Computed values

Compound, Symmetry, Method, Remark, Elastic Debye temperature [K]
SnSi5, "I-4m2, tetragonal", DFT-PBEsol, -, 467.4
ZnInAlTe4, "I-4, tetragonal", optB88-vdW, -, 189.7
RbNa2AgS2, "Pnnm, orthorhombic", SevenNet-l3i5 (machine-learned potential), doubtful: it relaxed to a cell whose proportions differ from the given one's by over 8%, 148.3
ZrIr2Ni, "P4/mmm, tetragonal", DFT-HSE06, -, 409.9
Ga2AlSb2As, "Imm2, orthorhombic", SevenNet-0 (machine-learned potential), -, 219.2
Ba2Sb2O2Te3, "C2/m, monoclinic", DFT-PBEsol, -, 199.8
Ga2TeSSe, "Cc, monoclinic", PET-OMat-S (machine-learned potential), -, 197.1
ZrMoSi, "Pnma, orthorhombic", DFT-r2SCAN, -, 502.9
YIn2AlN4, "Cmmm, orthorhombic", DFT-PBEsol, -, 555.6
NbFeCoSi, "F-43m, cubic", DFT-r2SCAN, -, 496.2
BaCa2Al, "P4/mmm, tetragonal", DFT-PBEsol, -, 222.8
Ta3Mn, "P4/mmm, tetragonal", DFT-r2SCAN, -, 243.6
Ti5Pd, "Cmmm, orthorhombic", DFT-PBEsol, -, 318.4
ZrNbWAl9, Fmm2, DFT-PBEsol, -, 578.2
MnCo, "P-6m2, hexagonal", DFT-r2SCAN, -, 612.7
Nb2ZnGa5, "Cmmm, orthorhombic", DFT-r2SCAN, -, 468.6
InB3P2As2, "Cm, monoclinic", PET-OMAD-S (machine-learned potential), -, 517.5
NiAgTe, "F-43m, cubic", DFT-PBEsol, -, 197.4
Hg4O2TeS, "Cm, monoclinic", MACE-MPA-0 (machine-learned potential), -, 116.2
ordered SrTe0.8Se0.2, "C2/m, monoclinic", SevenNet-0 (machine-learned potential), -, 187.5
Ta2NbIr, P4/mmm, DFT-PBEsol, -, 311.2
BaCaPd2Al4, "Amm2, orthorhombic", DFT-HSE06, -, 313.0
TaHfWMo, "P4mm, tetragonal", DFT-PBEsol, -, 239.0
MgCd3STe3, "R3m, rhombohedral", DFT-PBEsol, -, 172.9